Calculated properties

a vacuum-separated HfO2 (001) slab containing 2 cation planes and constructed from the tetragonal structure (space group P42/nmc) (both surfaces with 2 × (2 F in place of one O) per 25 Å² cell each, indexed to a 3.6 Å × 3.6 Å × 5.2 Å cell) was studied in r2SCAN on r2SCAN+rVV10 geometries (remark: not checked against measurements), where its energy of the crystal that it was cut from relative to the bulk monoclinic (P21/c) phase equals 147.5 meV per cation. Within r2SCAN on r2SCAN+rVV10 geometries, a free-standing (101) slab of polar orthorhombic (Pca21) Hf0.5Zr0.5O2 with 8 cation layers (unpassivated surfaces, lateral cell optimized, polar direction c, Hf and Zr ordered in alternate layers, areas and face polarities refer to the film as cut) (remark: not checked against measurements) is found to have an energy of the crystal that it was cut from relative to the bulk monoclinic (P21/c) phase of 54.6 meV per cation. a free-standing (001) film of 4 cation layers cut from polar orthorhombic (Pca21) ZrO2 (polar axis c, 1×2 cell, with 1 × (O²⁻ added on the positive face and O²⁻ taken off on the negative face) per 53 Å² cell) was studied in LDA on r2SCAN+rVV10 geometries (remark: not checked against measurements), where its energy of the crystal that it was cut from relative to the bulk monoclinic (P21/c) phase equals 40.1 meV per cation.